Calculations on the reaction O-HfCl3* + iPrOH → O-HfCl2(OiPr)* + HCl (co-reactant's ligand exchange; following O-H* + HfCl4 → O-HfCl3* + HCl; the grafted Hf is bonded to one O and one OH of the surface) on silanol-terminated SiO$_{2}$(101) in the α-cristobalite structure, α$_{OH}$ = 4.9 OH/nm² (single silanols only) (1.63 nm² supercell) with transition-state theory on r2SCAN+rVV10 (remark: this method missed its lab check on barriers; the products lie above the transition state) yield a log10 of the rate of crossing the barrier in s⁻¹ (from the gas at 1 Torr, per free site, 200 °C) of 3.3, a log10 of the rate of crossing the barrier in s⁻¹ (from the gas at 1 Torr, per free site, 300 °C) of 2.7, a log10 of the rate of crossing the barrier in s⁻¹ (from the gas at 1 Torr, per free site, 400 °C) of 2.4, a log10 of the rate constant of crossing the barrier in s⁻¹ (from the adsorbed state, 100 °C) of 1.4, a log10 of the rate constant of crossing the barrier in s⁻¹ (from the adsorbed state, 200 °C) of 3.9 and a log10 of the rate constant of crossing the barrier in s⁻¹ (from the adsorbed state, 300 °C) of 5.5.